Simulation summary

Task: estimate the DFT (r2SCAN) result for Au4CuSi (P4/mmm).
Answer: cell parameter a 4.298 angstrom, lattice parameter c 5.728 angstrom, mass density 13.80 g/cm3 and average distance from each atom to its closest neighbor 2.577 angstrom

Q: What does DFT (r2SCAN) give for N4TiWZr2 (Pmm2)?
A: The electronic density of states near the Fermi level (within about 0.2 eV) is 0.388 states/eV per atom.